Calculated properties

* Zn3BeS4 (space group Pmm2): r2SCAN average electron effective mass 0.27 m₀
* SrMn2Bi2 (space group P-3m1): r2SCAN average electron effective mass 0.81 m₀
* KTl2ScCl6 (space group Fm-3m): r2SCAN average electron effective mass 1.24 m₀
* WSeS (space group P-3m1): HSE06 with spin-orbit coupling where it matters average electron effective mass 0.55 m₀
* Ba$_2$Pb$_2$Al$_2$O$_7$ (space group P-3m1, #164): r2SCAN average electron effective mass 0.55 m₀
* In$_4$S$_3$ (space group Pnnm, #58): r2SCAN average electron effective mass 0.26 m₀
* pyrochlore Lu$_2$Sn$_2$O$_7$: r2SCAN average electron effective mass 0.34 m₀
* LiZnN (space group F-43m, #216): r2SCAN average electron effective mass 0.16 m₀
* rhombohedral LaGaO3 (space group R-3c): r2SCAN average electron effective mass 0.51 m₀
* RbCrSnSe$_4$ (space group Pm, #6): r²SCAN+rVV10 average electron effective mass 0.58 m₀
* CaSc2O4 (space group Pnma): r2SCAN average electron effective mass 1.05 m₀
* MoBTe$_3$ (space group P-3m1, #164): r²SCAN+D4 average electron effective mass 0.91 m₀